CsMg3ZnP3 (space group Pmm2) | r²SCAN | modulus of the zinc nuclear quadrupole coupling e²Qq/h 25.7 MHz | frequency of the uppermost Zn NQR line 7.65 MHz
Zr₂V₃Pt (space group P6₃/mmc) | r²SCAN | modulus of the vanadium nuclear quadrupole coupling e²Qq/h 2.63 MHz | frequency of the uppermost V NQR line 0.540 MHz